Simulation summary

| crystal | symmetry | method | second-order elastic constant C<sub>33</sub> [GPa] | second-order elastic constant C<sub>44</sub> [GPa] | ν<sub>H</sub> | longitudinal sound velocity v<sub>l</sub> (polycrystalline) [km s⁻¹] | transverse sound velocity v<sub>t</sub> of the polycrystalline aggregate [km s⁻¹] | θ<sub>D</sub>^el [K] |
|---|---|---|---|---|---|---|---|---|
| Sc<sub>2</sub>RuCd<sub>2</sub> | I4/mmm | PBEsol | 88.37 | 56.50 | 0.305 | 4.419 | 2.342 | 292.0 |
| Mo3Rh2Ni | P-6m2 | HSEsol | 528.1 | 120.5 | 0.402 | 5.813 | 2.350 | 332.0 |
| LaPd<sub>2</sub>Ga | P6<sub>3</sub>/mmc | PBEsol | 119.5 | 29.92 | 0.343 | 4.040 | 1.976 | 243.8 |
| TaTi<sub>2</sub>AlB<sub>8</sub> | P6/mmm | PBEsol | 434.7 | 135.0 | 0.195 | 8.956 | 5.514 | 884.8 |